Simulation summary

scalar-relativistic Hartree-Fock run on neutral C atom interacting with a neutral Os atom in vacuum, CM-frame energies, classical scattering off the repulsive wall of the lowest electronic state found (remark: not checked against measurements) finished: momentum-transfer cross section (at 100 eV) = 2.59 Å², momentum-transfer cross section (at 300 eV) = 1.60 Å², momentum-transfer cross section (at 1000 eV) = 0.803 Å², momentum-transfer cross section (at 3000 eV) = 0.377 Å²
scalar-relativistic MP2 run on neutral As atom interacting with a neutral Se atom in vacuum, CM-frame energies, classical scattering off the repulsive wall of the lowest electronic state found (remark: not checked against measurements) finished: momentum-transfer cross section (at 100 eV) = 4.05 Å², momentum-transfer cross section (at 300 eV) = 2.49 Å²
scalar-relativistic PBE0 run on neutral Nb atom interacting with a neutral Mo atom in vacuum, CM-frame energies, classical scattering off the repulsive wall of the lowest electronic state found (remark: not checked against measurements) finished: momentum-transfer cross section (at 100 eV) = 4.36 Å², momentum-transfer cross section (at 300 eV) = 2.97 Å², momentum-transfer cross section (at 1000 eV) = 1.72 Å², momentum-transfer cross section (at 3000 eV) = 0.904 Å²
scalar-relativistic Hartree-Fock run on neutral Mg atom interacting with a neutral Os atom in vacuum, CM-frame energies, classical scattering off the repulsive wall of the lowest electronic state found (remark: not checked against measurements) finished: momentum-transfer cross section (at 100 eV) = 3.86 Å², momentum-transfer cross section (at 300 eV) = 2.31 Å², momentum-transfer cross section (at 1000 eV) = 1.18 Å², momentum-transfer cross section (at 3000 eV) = 0.593 Å²
scalar-relativistic PBE0 run on neutral Y atom interacting with a neutral Te atom in vacuum, CM-frame energies, classical scattering off the repulsive wall of the lowest electronic state found (remark: not checked against measurements) finished: momentum-transfer cross section (at 100 eV) = 5.67 Å², momentum-transfer cross section (at 300 eV) = 3.47 Å², momentum-transfer cross section (at 1000 eV) = 1.88 Å², momentum-transfer cross section (at 3000 eV) = 1.00 Å²
scalar-relativistic PBE0 run on neutral Zr atom interacting with a neutral Ag atom in vacuum, CM-frame energies, classical scattering off the repulsive wall of the lowest electronic state found (remark: not checked against measurements) finished: momentum-transfer cross section (at 100 eV) = 4.79 Å², momentum-transfer cross section (at 300 eV) = 3.09 Å², momentum-transfer cross section (at 1000 eV) = 1.79 Å², momentum-transfer cross section (at 3000 eV) = 0.955 Å²
scalar-relativistic MP2 run on an isolated pair of neutral Fe and Pt atoms, lowest electronic state found, classical scattering by the repulsive part of the potential, by centre-of-mass energy (remark: not checked against measurements; less sure, as one determinant describes the pair poorly; far from CCSD(T), as second order isn't enough) finished: momentum-transfer cross section (at 100 eV) = 4.11 Å²
scalar-relativistic LDA run on neutral Te atom interacting with a neutral W atom in vacuum, CM-frame energies, classical scattering off the repulsive wall of the lowest electronic state found (remark: not checked against measurements) finished: momentum-transfer cross section (at 100 eV) = 5.66 Å², momentum-transfer cross section (at 300 eV) = 3.67 Å², momentum-transfer cross section (at 1000 eV) = 2.10 Å², momentum-transfer cross section (at 3000 eV) = 1.19 Å²